DFT results

Ca2 Ni1 Si3 (20$\bar{2}$1) surface (P6/mmm), no spin | r2SCAN | surface energy γ 1.10 J/m^2
Ca4P2O (I-42d), (213) surface | r2SCAN+rVV10 (remark: perhaps lowered by a distortion) | surface energy γ 0.79 J/m^2
Nb3 S4 (210) surface (Pnnm) | r2SCAN+rVV10 | surface energy γ 1.47 J/m^2
Hf5 Hg4 N4 (0001) surface (P6$_3$/mmc) | r2SCAN | surface energy γ 0.48 J/m^2